rev-vdW-DF2 gives the reaction Mo(CH3NCH2)(N(CH3)2)* → Mo(N(CH3)2)* + CH3NCH2* on Si-terminated Mo5Si3(110) (remark: this method puts whole depositions too far uphill) a reaction energy relative to isolated adsorbed species, without coadsorbate interactions of -0.23 eV.